DFT results

Q: What does r2SCAN give for C_B in BaAg2BSe4 [I-42m] (1-in-4 replacement)?
A: The average DOS within approximately ±0.4 eV of the Fermi level is 0.309 states/eV per atom.

Task: estimate the HSE06 result for Rb2ZrBr6 [Fm-3m].
Answer: calculated minimum direct energy gap 3.930 eV